r²SCAN+rVV10 predicts that Ge16As6Sb10S68 glass (remark: a learned potential made the glass; this method failed its lab check; its conductivities tend to be low) has an Allen-Feldman thermal conductivity at 600 K of 0.176 W/m-K.

r²SCAN+rVV10 predicts that (Al2O3)0.754(HfO2)0.123(SiO2)0.123 glass (remark: a learned potential made the glass; this method failed its lab check; its conductivities tend to be low) has an Allen-Feldman thermal conductivity at 100 K of 0.490 W/m-K, an Allen-Feldman thermal conductivity at 150 K of 0.795 W/m-K, an Allen-Feldman thermal conductivity at 200 K of 1.04 W/m-K, an Allen-Feldman thermal conductivity at 250 K of 1.22 W/m-K, an Allen-Feldman thermal conductivity at 400 K of 1.52 W/m-K and an Allen-Feldman thermal conductivity at 500 K of 1.62 W/m-K.